First-principles data

Formula & Space group & System & Method & Remark & Result \\
\hline
Ni2AgIn2 & P3m1 & (11-20) surface, 8.6 Å film & HSEsol & doubtful: it includes the strain energy of another functional's geometry & surface energy per unit area 1.22 J/m2 \\
YZrN2 & P4/mmm & In substituting for Y, 1 in 8 & r2SCAN+SOC & - & mean density of states in a window of roughly ±0.4 eV centred on EF 0.217 states/eV per atom \\
monoclinic rubidium iron iodide (Rb2FeI4) & #4 & neutral vacant I site (Va_I) (site 3 of 4), vs. pure elements, 28 atoms/cell & DFT (PBEsol) & - & defect formation energy 2.12 eV \\
rhombohedral potassium rhodium oxide (KRhO2) & #166 & N at the O position (N_O), 25% N substitution & LDA (VWN) & doubtful: the moment doesn't fit the electron count, so bands are partly filled on this k-mesh & total magnetic moment per cell 0.547 μ_B; largest local magnetic moment (spin contribution) 0.257 μ_B \\
TaPtZn2 & P4mm & (110) surface, 4.0 Å film & HSE03+SOC & - & calculated electronic band gap 0.00 eV \\
Ti3CrAl2C2 & P3m1 & - & DFT (PBEsol) & - & lattice parameter along the a axis 2.979 angstrom; c 13.34 angstrom \\
trigonal Pt3VSe6Te2 & #164 & - & hybrid DFT (HSE06) & - & largest local magnetic moment (spin contribution) 1.923 μ_B \\
hexagonal hafnium zirconium nitride (HfZr3N4) & #187 & neutral Hf-on-Zr antisite (Hf_Zr) (site 2 of 2), vs. pure elements, 32 atoms/cell & hybrid DFT (HSE06) & doubtful: it includes the strain energy of another functional's geometry & defect formation energy 0.12 eV \\
tetragonal titanium cobalt germanide (TiCo4Ge6) & #121 & (001) slab, 12.7 Å thick film & DFT-LDA & - & calculated electronic band gap 0.00 eV \\
hexagonal Sc-Pt-Ag compound Sc3Pt2Ag3 & #189 & (10-10) slab, 12.5 Å thick film & SevenNet-l3i5 (machine-learned potential) & - & surface energy per unit area 1.34 J/m2 \\
trigonal calcium manganese arsenide (CaMn2As2) & #164 & - & r2SCAN+rVV10 & - & largest local magnetic moment (spin contribution) 4.157 μ_B \\
tetragonal barium cobalt nitride (Ba2CoN2) & #139 & (001) slab, 12.7 Å thick film & DFT (r2SCAN) & doubtful & vacuum work function 1.51 eV \\
orthorhombic molybdenum diphosphide (MoP2) & #36 & (100) slab, 7.8 Å thick film & DFT-LDA & doubtful: it includes the strain energy of another functional's geometry & surface energy per unit area 2.74 J/m2 \\
cubic Cr-Mn-Fe-Ga compound CrMnFeGa & #216 & neutral Cr-on-Mn antisite (Cr_Mn), vs. pure elements, 32 atoms/cell & PET-OMat-S (machine-learned potential) & - & defect formation energy 0.43 eV \\
monoclinic Ba4SiCl4 & #12 & Cs at the Ba position (Cs_Ba) (next to 4 Cl and 2 Si), on 1 of 12 sublattice sites & DFT (r2SCAN) & - & lattice parameter along the a axis 16.12 angstrom; cell length b 4.635 angstrom; c 11.54 angstrom; mean dopant-site bond length (CN = 6) 3.540 angstrom; atomic volume change ΔΩ/Ω0 1.051 % \\
triclinic Be2H3BO5 & #1 & - & DFT-LDA & doubtful: it includes the strain energy of another functional's geometry & formation energy -2.34 eV/atom \\